{"formula": "Hg3In2GaTe3I3", "sg": "P31m", "xc": "r²SCAN+D3(BJ)", "D_calc [g/cm3]": 6.458, "average distance from each atom to its closest neighbor [Å]": 2.717, "length of lattice vector a [Å]": 7.385, "unit-cell parameter c [Å]": 9.062, "avg. distance from Ga to its 4 NNs [Å]": 2.626, "avg. distance from In to its 4 NNs [Å]": 2.796}
{"formula": "ordered ZnSe0.4Te0.6", "sg": "Imm2", "case": "neutral Li_i, supercell size: 30 atoms", "xc": "HSE", "computed widest DOS gap near the Fermi level E_F [eV]": 1.847, "computed E_LUMO − E_HOMO [eV]": 0.000}
{"formula": "intermetallic SrAg4Zn", "sg": "P3m1", "case": "Y_Sr, 1 in every 9 substituted", "xc": "r²SCAN", "substitution energy E_sub [eV]": 0.28}
{"formula": "CaRh2GeP", "sg": "I4mm", "xc": "r²SCAN", "length of lattice vector a [Å]": 4.056, "unit-cell parameter c [Å]": 10.18, "D_calc [g/cm3]": 6.931, "average distance from each atom to its closest neighbor [Å]": 2.528, "shortest nearest-neighbor distance [Å]": 2.349}